{"formula": "Al5As2Ga2Sb5", "sg": "#160", "case": "+2.4% axial strain along [0001] at fixed cross-section", "xc": "Hartree-Fock", "energy relative to the unstrained cell [meV/atom]": 6.969, "uniaxial stress, positive in tension [GPa]": 3.225}
{"formula": "chalcopyrite copper aluminum disulfide", "sg": "#122", "case": "+2% [001] uniaxial strain", "xc": "r2SCAN+D3(BJ)", "energy relative to the unstrained cell [meV/atom]": 1.509, "uniaxial stress, positive in tension [GPa]": 1.370}
{"formula": "BiSeBr", "sg": "P21/m", "case": "+2.25% shear strain between [010] and [100]", "xc": "PBEsol+D3(BJ)", "energy relative to the unstrained cell [meV/atom]": 0.480, "shear stress [GPa]": 0.240}
{"formula": "SrClBr", "sg": "R-3m", "case": "-0.5% biaxial strain in the (11-20) plane", "xc": "DFT (PBEsol)", "energy relative to the unstrained cell [meV/atom]": 0.218, "mean in-plane stress, positive in tension [GPa]": -0.235}
{"formula": "ordered GeS0.5Te0.5", "sg": "#8", "case": "under biaxial strain of +1.5% in the (100) plane", "xc": "DFT-LDA", "energy relative to the unstrained cell [meV/atom]": 3.196, "mean in-plane stress, positive in tension [GPa]": 1.531}
{"formula": "Ba2O5RbTa", "sg": "#71", "case": "+1.6% (010) biaxial strain, out-of-plane dimension fixed", "xc": "SevenNet-l3i5+D3(BJ) (machine-learned potential)", "energy relative to the unstrained cell [meV/atom]": 6.274, "mean in-plane stress, positive in tension [GPa]": 3.337}
{"formula": "InN4ScY2", "sg": "#123", "case": "+3% (001) biaxial strain, out-of-plane dimension fixed", "xc": "r2SCAN+D3(BJ)", "energy relative to the unstrained cell [meV/atom]": 29.47, "mean in-plane stress, positive in tension [GPa]": 10.81}
{"formula": "AgAlSe2", "sg": "P3m1", "case": "+1.5% uniaxial strain along [1-100], other dimensions held", "xc": "r2SCAN meta-GGA", "energy relative to the unstrained cell [meV/atom]": 1.549, "uniaxial stress, positive in tension [GPa]": 1.512}
{"formula": "ilmenite-type zinc metatitanate", "case": "+0.75% [0001] uniaxial strain", "xc": "PET-OMat-S+D3(BJ) (machine-learned potential)", "energy relative to the unstrained cell [meV/atom]": 0.354, "uniaxial stress, positive in tension [GPa]": 1.395}
{"formula": "body-centered cubic niobium", "case": "-1.5% [001] uniaxial strain", "xc": "MEAM (force field)", "energy relative to the unstrained cell [meV/atom]": 1.847, "uniaxial stress, positive in tension [GPa]": -2.177}
{"formula": "As7BGa5In", "sg": "#160", "case": "+3% [0001] uniaxial strain", "xc": "GFN1-xTB (tight binding)", "energy relative to the unstrained cell [meV/atom]": 6.737, "uniaxial stress, positive in tension [GPa]": 3.211}
{"formula": "Cd8S6SeTe", "sg": "#160", "case": "-2% [0001] uniaxial strain", "xc": "PET-OMAD-S (machine-learned potential)", "energy relative to the unstrained cell [meV/atom]": 2.065, "uniaxial stress, positive in tension [GPa]": -1.252}
{"formula": "AlAs2In2N", "sg": "#119", "case": "under biaxial strain of -0.5% in the (001) plane", "xc": "PET-OMat-S (machine-learned potential)", "energy relative to the unstrained cell [meV/atom]": 0.395, "mean in-plane stress, positive in tension [GPa]": -0.569}
{"formula": "Al2As2InN", "sg": "#156", "case": "+3% (0001) biaxial strain, out-of-plane dimension fixed", "xc": "DFT-LDA", "energy relative to the unstrained cell [meV/atom]": 20.97, "mean in-plane stress, positive in tension [GPa]": 5.301}
{"formula": "barium orthogermanate", "sg": "#139", "case": "+2% axial strain along [001] at fixed cross-section", "xc": "DFT (PBEsol)", "energy relative to the unstrained cell [meV/atom]": 2.894, "uniaxial stress, positive in tension [GPa]": 2.980}
{"formula": "MgPb2SnS4", "sg": "P2/m", "case": "+2.4% uniaxial strain along [100]", "xc": "SCAN", "energy relative to the unstrained cell [meV/atom]": 2.734, "uniaxial stress, positive in tension [GPa]": 1.603}